1. clean TiN(100), reaction [C4H3S]* + Mo(CO)6 → [C4H3S]Mo(CO)5* + CO at a full inhibitor layer of thiophene (bound by thiophene → C4H3S* + ½ H2; 3.9 per nm²), less one molecule per cell,, 1.78 nm² surface unit cell: r²SCAN+rVV10 (remark: not checked against measurements; from a constrained structure, not a true saddle) energy of the transition state with respect to the separated reactants 0.73 eV, activation barrier relative to the adsorbed state 1.83 eV
2. amorphous HfO2 surface with an OH density of 6.7 nm⁻², reaction O-H* + Hf(NMe2)4 → O-Hf(NMe2)3* + HNMe2 (Hf(NMe2)4 = tetrakis(dimethylamido)hafnium) at a full inhibitor layer of butyl(dimethylamino)dimethylsilane (bound by SiMe2(nBu)(NMe2) + H* → SiC6H15* + C2H7N; 2.5 per nm²), less one molecule per cell,, 1.19 nm² surface unit cell: ωB97M-V//r²SCAN+rVV10 (remark: not checked against measurements; one patch of a glass that a learned potential made) energy of the transition state with respect to the separated reactants -0.76 eV, activation barrier relative to the adsorbed state 0.09 eV, change in transition-state energy on inhibition, inhibited minus uninhibited, most favourable site on each surface 1.37 eV, reaction energy from the separated reactants to the adsorbed products -1.71 eV, E(separated products) − E(separated reactants) -1.34 eV
3. Ru(0001) surface covered by a quarter monolayer of oxygen on hcp sites in a (2×2) pattern, reaction Ru(tmm)(CO)3 → C7H5O3Ru* + H* (by C-H scission, on the surface's metal atoms; Ru(tmm)(CO)3 = tricarbonyl(trimethylenemethane)ruthenium) at a full inhibitor layer of (dimethylamino)trimethylsilane (bound by SiMe3(NMe2) → SiC3H9* + C2H6N*; 1.1 per nm²), 1.76 nm² surface unit cell: r²SCAN+rVV10 (remark: not checked against measurements; the inhibitors move aside, over an unknown barrier) energy of the transition state with respect to the separated reactants -1.40 eV, activation barrier relative to the adsorbed state 0.80 eV, change in transition-state energy on inhibition, inhibited minus uninhibited, most favourable site on each surface 0.72 eV
4. bare Cu(111) surface, reaction Ru(chd)(CO)3 → Ru(chd)(CO)2* + CO* (Ru(chd)(CO)3 = tricarbonyl(1,3-cyclohexadiene)ruthenium) at a full inhibitor layer of 3-hexyne (bound by hexyne → C6H9* + ½ H2; 2.7 per nm²), 1.48 nm² surface unit cell: optB88-vdW//r²SCAN+rVV10 (remark: not checked against measurements) energy of the transition state with respect to the separated reactants 0.84 eV, activation barrier relative to the adsorbed state 1.50 eV, change in transition-state energy on inhibition, inhibited minus uninhibited, most favourable site on each surface 1.33 eV, reaction energy from the separated reactants to the adsorbed products 0.09 eV
5. bare W(110) surface, reaction Hf(NEtMe)4 → Hf(NEtMe)3* + NEtMe* (Hf(NEtMe)4 = tetrakis(ethylmethylamido)hafnium) at a full inhibitor layer of butanethiol (bound by BuSH → C4H9S* + ½ H2; 6.1 per nm²), 1.48 nm² surface unit cell: r²SCAN+rVV10 (remark: not checked against measurements; a surface atom is drawn up, over an unknown barrier; from a constrained structure, not a true saddle) energy of the transition state with respect to the separated reactants 9.70 eV, activation barrier relative to the adsorbed state 10.29 eV, change in transition-state energy on inhibition, inhibited minus uninhibited, most favourable site on each surface 12.97 eV